{"formula": "amorphous SiOCN network in which 11% of the atoms are hydrogen (simulation cell Si40O40N18C10H14)", "case": "reaction Si-O + H2 → Si-H + H-O of one molecule with one Si-O bond, one typical scissile bond of 1.63 Å, first coordination shell of the attacked Si: 2 O, 1 N, 1 C, of the leaving O: 2 Si subtending 126°", "xc": "transition-state theory on r2SCAN+rVV10", "remark": "not checked against measurements; the glass is a bond-switching model; the attacked bond doesn't fully break; no tunnelling or back reaction", "log10 prefactor (s⁻¹, incl. ZPE term, 25 °C)": 10.9, "log10(k/s⁻¹) at 400 °C, with the molecule already next to the bond": -10.8, "base-10 logarithm of the per-bond reaction rate in s⁻¹ under equilibrium with the gas phase (p = 1 bar, T = 400 °C)": -14.8, "log10 prefactor (s⁻¹, incl. ZPE term, 400 °C)": 10.8, "log10(k/s⁻¹) at 900 °C, with the molecule already next to the bond": -1.7, "base-10 logarithm of the per-bond reaction rate in s⁻¹ under equilibrium with the gas phase (p = 1 bar, T = 900 °C)": -5.7}
{"formula": "hydrogenated amorphous silicon carbide (SiC:H) with 42% H (modelled as Si40C44H60)", "case": "reaction Si-CH3 + HCl → Si-Cl + CH4 of one molecule with one Si-CH3 bond, at one 1.88 Å bond picked for a low transition state and as typical, with the attacked Si bonded to 4 C, and the leaving C to 3 H and 1 Si at angles of 106°, 108° and 120° to the bond", "xc": "transition-state theory on r2SCAN+rVV10", "remark": "not checked against measurements; the glass is a bond-switching model; a higher saddle may lie on the way; no tunnelling or back reaction", "log10 prefactor (s⁻¹, incl. ZPE term, 900 °C)": 13.0}
{"formula": "amorphous hydrogenated silicon carbonitride (a-SiCN:H) containing 39 at.% hydrogen (Si36N22C28H54 model)", "case": "reaction Si-H + HF → Si-F + H2 of one molecule with one Si-H bond, attack at Si with 1 H, 1 N and 2 C nearest neighbors, breaking a typical 1.5 Å bond to H, itself attached to 1 Si", "xc": "transition-state theory on r2SCAN+rVV10", "remark": "not checked against measurements; the glass is a bond-switching model; no tunnelling or back reaction", "log10 prefactor (s⁻¹, incl. ZPE term, 25 °C)": 14.0, "log10(k/s⁻¹) at 400 °C, with the molecule already next to the bond": 2.7, "base-10 logarithm of the per-bond reaction rate in s⁻¹ under equilibrium with the gas phase (p = 1 bar, T = 400 °C)": -1.9, "log10 prefactor (s⁻¹, incl. ZPE term, 400 °C)": 13.4, "log10(k/s⁻¹) at 900 °C, with the molecule already next to the bond": 7.2, "base-10 logarithm of the per-bond reaction rate in s⁻¹ under equilibrium with the gas phase (p = 1 bar, T = 900 °C)": 1.5}
{"formula": "organosilicate glass (SiCOH) with one methyl group to three Si (modelled as Si30C10O55H30)", "case": "reaction Si-O + NH3 → Si-NH2 + H-O of one molecule with one Si-O bond, at one 1.63 Å bond picked for a low product, with the attacked Si bonded to 3 O and 1 C, and the leaving O to 2 Si at an angle of 151° to the bond", "xc": "transition-state theory on r2SCAN+rVV10", "remark": "not checked against measurements; the glass is a bond-switching model; no tunnelling or back reaction", "log10 prefactor (s⁻¹, incl. ZPE term, 900 °C)": 11.9}
{"formula": "amorphous SiO2 with one OH group to six Si (modelled as Si36O75H6)", "case": "reaction Si-OH + HF → Si-F + H2O of one molecule with one Si-OH bond, at one 1.62 Å bond picked for a low transition state, with the attacked Si bonded to 4 O, and the leaving O to 1 H and 1 Si at an angle of 118° to the bond", "xc": "transition-state theory on r2SCAN+rVV10", "remark": "not checked against measurements; the glass is a bond-switching model; the highest of 2 saddles; no tunnelling or back reaction", "log10 prefactor (s⁻¹, incl. ZPE term, 25 °C)": 13.3, "log10(k/s⁻¹) at 400 °C, with the molecule already next to the bond": 5.9, "base-10 logarithm of the per-bond reaction rate in s⁻¹ under equilibrium with the gas phase (p = 1 bar, T = 400 °C)": 2.5, "log10 prefactor (s⁻¹, incl. ZPE term, 400 °C)": 12.8, "log10(k/s⁻¹) at 900 °C, with the molecule already next to the bond": 8.7, "base-10 logarithm of the per-bond reaction rate in s⁻¹ under equilibrium with the gas phase (p = 1 bar, T = 900 °C)": 3.5}
{"formula": "amorphous SiO2", "case": "reaction Si-O + HF → Si-F + H-O of one molecule with one Si-O bond, at one 1.63 Å bond picked as typical, with the attacked Si bonded to 4 O, and the leaving O to 2 Si at an angle of 128° to the bond", "xc": "transition-state theory on r2SCAN+rVV10", "remark": "not checked against measurements; a learned potential made the glass; no tunnelling or back reaction", "log10 prefactor (s⁻¹, incl. ZPE term, 900 °C)": 11.7}
{"formula": "amorphous-phase ZrO2", "case": "reaction Zr-O + NH3 → Zr-NH2 + H-O of one molecule with one Zr-O bond, at one 2.18 Å bond picked for a low product, with the attacked Zr bonded to 6 O, and the leaving O to 4 Zr at angles of 100°, 103° and 106° to the bond", "xc": "transition-state theory on r2SCAN+rVV10", "remark": "not checked against measurements; a learned potential made the glass; other bonds change too; the attacked bond doesn't fully break; no tunnelling or back reaction", "log10 prefactor (s⁻¹, incl. ZPE term, 25 °C)": 15.0, "log10 prefactor (s⁻¹, incl. ZPE term, 400 °C)": 13.8, "log10 prefactor (s⁻¹, incl. ZPE term, 900 °C)": 13.4}
{"formula": "phosphosilicate glass with one P to eight Si (modelled as Si32P4O74)", "case": "reaction P=O + HF → P(F)-OH of one molecule with one P=O bond, at one 1.46 Å bond picked as typical, with the attacked P bonded to 4 O, and the double bond's O to 1 P", "xc": "transition-state theory on r2SCAN+rVV10", "remark": "not checked against measurements; the glass is a bond-switching model; no tunnelling or back reaction", "log10 prefactor (s⁻¹, incl. ZPE term, 900 °C)": 12.1}
{"formula": "amorphous-phase Si4O5N2", "case": "reaction Si-O + HF → Si-F + H-O of one molecule with one Si-O bond, a single 1.64 Å bond, picked for its low TS energy, between the attacked Si (bound to 3 O, 1 N) and the leaving O (bound to 2 Si, bond angle 94°)", "xc": "transition-state theory on r2SCAN+rVV10", "remark": "not checked against measurements; a learned potential made the glass; no tunnelling or back reaction", "log10 prefactor (s⁻¹, incl. ZPE term, 900 °C)": 12.4}
{"formula": "fluorinated silica glass (SiOF) at 7 at.% F (simulated as Si36F8O68)", "case": "reaction Si-F + H2 → Si-H + HF of one molecule with one Si-F bond, cleavage of one 1.58 Å bond chosen for a low-lying product, between an attacked Si bonded to 1 F and 3 O and a leaving F bonded to 1 Si", "xc": "transition-state theory on r2SCAN+rVV10", "remark": "not checked against measurements; the glass is a bond-switching model; no tunnelling or back reaction", "log10 prefactor (s⁻¹, incl. ZPE term, 25 °C)": 11.4, "log10(k/s⁻¹) at 400 °C, with the molecule already next to the bond": -9.0, "base-10 logarithm of the per-bond reaction rate in s⁻¹ under equilibrium with the gas phase (p = 1 bar, T = 400 °C)": -14.9, "log10 prefactor (s⁻¹, incl. ZPE term, 400 °C)": 11.4, "log10(k/s⁻¹) at 900 °C, with the molecule already next to the bond": -0.4, "base-10 logarithm of the per-bond reaction rate in s⁻¹ under equilibrium with the gas phase (p = 1 bar, T = 900 °C)": -5.7}
{"formula": "organosilicate glass (SiCOH) with one methyl group to each Si (modelled as Si22C22O33H66)", "case": "reaction Si-CH3 + HCl → Si-Cl + CH4 of one molecule with one Si-CH3 bond, at one 1.84 Å bond picked as typical, with the attacked Si bonded to 3 O and 1 C, and the leaving C to 3 H and 1 Si at angles of 111°, 111° and 111° to the bond", "xc": "transition-state theory on r2SCAN+rVV10", "remark": "not checked against measurements; the glass is a bond-switching model; no tunnelling or back reaction", "log10 prefactor (s⁻¹, incl. ZPE term, 900 °C)": 12.0}
{"formula": "borophosphosilicate glass with three B and two P to 14 Si (modelled as Si28B6P4O75)", "case": "reaction B-O + HF → B-F + H-O of one molecule with one B-O bond, at one 1.36 Å bond picked as typical, with the attacked B bonded to 3 O, and the leaving O to 1 B and 1 Si at an angle of 127° to the bond", "xc": "transition-state theory on r2SCAN+rVV10", "remark": "not checked against measurements; the glass is a bond-switching model; the attacked bond doesn't fully break; no tunnelling or back reaction", "log10 prefactor (s⁻¹, incl. ZPE term, 900 °C)": 12.5}